First-principles data

r2SCAN meta-GGA run on amorphous InGaZnO4, H atom (neighbours Ga at 1.55 Å (which has 3 O); nearest O at 2.72 and 2.81 Å) at interstitial H (charge -1; as H on metal; nearest metals Ga at 1.6 Å, Zn at 2.9 Å, Ga at 3.2 Å, In at 3.2 Å and Ga at 3.3 Å) (remark: such values missed their lab check, which had only other elements; a learned potential made the glass; usually not the lowest form at this charge) finished: quadrupole coupling C_Q of ²H = 0.077 MHz, field-gradient asymmetry η = 0.04